Calculated properties

Q: What does optB88-vdW//r2SCAN+rVV10 give for the reaction N-H* + HfCp(NMe2)3 → N-Hf(C5H5)(NMe2)2* + HNMe2 (HfCp(NMe2)3 = (cyclopentadienyl)tris(dimethylamido)hafnium) on amorphous Si3N4 surface with 4.3 F atoms and 4.3 NH groups per nm² (cell footprint 1.16 nm²) (remark: r2SCAN+rVV10 missed its lab check on barriers; crowded by its periodic images; its edge-sharing tetrahedra may be unusually reactive; one patch of a glass that a learned potential made; other bonds change too; the slab has a lower form)?
A: The transition-state level, with the zero of energy at the separated reactants is -0.55 eV.

Q: What does rev-vdW-DF2//r2SCAN+rVV10 give for the reaction O-H* + Hf(NEtMe)4 → O-Hf(NEtMe)3* + HNEtMe (Hf(NEtMe)4 = tetrakis(ethylmethylamido)hafnium) at a full inhibitor layer of aniline (bound by aniline + OH* → C6H6N* + H2O; 4.2 per nm²) on a-HfO2 slab with 6.7 surface OH per nm² (cell footprint 1.19 nm²) (remark: not checked against measurements; a surface atom is drawn up, over an unknown barrier; an unconfirmed saddle; one patch of a glass that a learned potential made)?
A: The transition-state level, with the zero of energy at the separated reactants is 1.55 eV and the ΔETS, inhibited minus uninhibited surface, each at its best site is 3.31 eV.

Q: What does ωB97M-V//r2SCAN+rVV10 give for the reaction [C2H3O2]* + MoCp2H2 → H* + [C2H3O2]MoH(C5H5)2* (MoCp2H2 = bis(cyclopentadienyl)dihydridomolybdenum) at a full inhibitor layer of acetic acid (bound by AcOH + OH* → C2H3O2* + H2O; 5.4 per nm²), less one molecule per cell, on amorphous Al2O3 with 7.2 OH per nm² (1.11 nm² cell) (remark: not checked against measurements; from a constrained structure, not a true saddle; one patch of a glass that a learned potential made; the reference layer relaxed to a lower form; the slab has a lower form)?
A: The transition-state level, with the zero of energy at the separated reactants is 1.18 eV and the Ea from the adsorbed state is 2.11 eV.

Task: estimate the optB88-vdW//r2SCAN+rVV10 result for the reaction [C6H15O3Si]* + HfCl4 → Cl* + [C6H15O3Si]HfCl3* at a full inhibitor layer of trimethoxy(propyl)silane (bound by Si(nPr)(OMe)3 → SiC6H15O3* + ½ H2; 1.9 per nm²) on Ru (0001), bare (cell footprint 1.57 nm²) (remark: not checked against measurements; from a constrained structure, not a true saddle).
Answer: transition-state level, with the zero of energy at the separated reactants -0.25 eV and Ea from the adsorbed state 0.79 eV